First-principles data

the gas-phase dissociative ionization e⁻ + GeH2(PMe3) → GeH(PMe3) + H⁺ + 2 e⁻ was studied in ωB97M-V//ωB97X-D3(BJ) (remark: not checked against measurements), where its thermochemical threshold energy at 0 K equals 16.41 eV.
Within CCSD(T)//ωB97X-D3(BJ), the gas-phase ion-pair dissociation e⁻ + Ti(O)H → TiH⁺ + O⁻ + e⁻ (remark: not checked against measurements; some of this molecule's thresholds have a large triples correction) is found to have a thermochemical threshold energy at 0 K of 12.43 eV.
Within r2SCAN-D4//ωB97X-D3(BJ), the gas-phase reaction e + CClI3 → CI3 + Cl⁺ + 2e is found to have a thermochemical threshold energy at 0 K of 15.63 eV.
Within CCSD(T)//ωB97X-D3(BJ), the WCl⁻ + OH channel of dissociative attachment to WCl(OH) in the gas phase (remark: not checked against measurements; a ground state's spin is unsure) is found to have a thermochemical threshold energy at 0 K of 3.43 eV.
Within CCSD(T)//ωB97X-D3(BJ), the gas-phase ion-pair dissociation e⁻ + OsO2 → OsO⁺ + O⁻ + e⁻ (remark: not checked against measurements; some of this molecule's thresholds have a large triples correction; a ground state's spin is unsure) is found to have a thermochemical threshold energy at 0 K of 13.95 eV.
Within r2SCAN-D4//ωB97X-D3(BJ), the gas-phase dissociative ionization e⁻ + Sn(acac)2 → Sn(acac)⁺ + acac + 2 e⁻ (acac: acetylacetonato) (remark: not checked against measurements) is found to have a thermochemical threshold energy at 0 K of 9.22 eV.
the gas-phase ion-pair dissociation e⁻ + InF2Cl → InF2⁺ + Cl⁻ + e⁻ was studied in B2GP-PLYP-D3(BJ)//ωB97X-D3(BJ) (remark: not checked against measurements), where its thermochemical threshold energy at 0 K equals 9.08 eV.
Within ωB97M-V//ωB97X-D3(BJ), the gas-phase dissociative ionization e⁻ + BF3(OH2) → BF2(OH2)⁺ + F + 2 e⁻ (remark: not checked against measurements) is found to have a thermochemical threshold energy at 0 K of 13.05 eV.
the gas-phase dissociative electron attachment e⁻ + Mo(EtCp)(NO) → Mo(EtCp)⁻ + NO was studied in ωB97M-V//ωB97X-D3(BJ) (remark: not checked against measurements; a ground state's spin is unsure), where its thermochemical threshold energy at 0 K equals 2.29 eV.
Within r2SCAN-D4//ωB97X-D3(BJ), the gas-phase dissociative electron attachment e⁻ + ZnEt2(NH3) → ZnEt(NH3) + C2H5⁻ (remark: not checked against measurements) is found to have a thermochemical threshold energy at 0 K of 3.07 eV.
Within ωB97M-V//ωB97X-D3(BJ), the gas-phase ion-pair formation e⁻ + Ru(CO)2(PF3) → Ru(CO)2⁺ + PF3⁻ + e⁻ (remark: not checked against measurements) is found to have a thermochemical threshold energy at 0 K of 9.11 eV.
the gas-phase ion-pair formation e⁻ + GeMe(SiH3) → Ge(SiH3)⁺ + CH3⁻ + e⁻ was studied in CCSD(T)//ωB97X-D3(BJ) (remark: not checked against measurements), where its thermochemical threshold energy at 0 K equals 10.12 eV.